First-principles data

Crystal	Space group	Case	Theory	Remark	Isotropic hf interaction constant a of ⁶⁹Ga [MHz]	Dipolar hyperfine coupling T(⁶⁹Ga) (A∥ = A_iso + 2T) [MHz]
wurtzite gallium(III) nitride	P63mc, No. 186	Sc_Ga–Mn_Ga complex, charge +1, spin 3/2, about Cs symmetry, nucleus: Ga with 4 N at 1.93 to 2.01 Å, 3.15 Å from the atom with the most spin, mean of 2 alike	hybrid DFT (HSE06)	the isotropic part lacks core polarization	20.7	1.24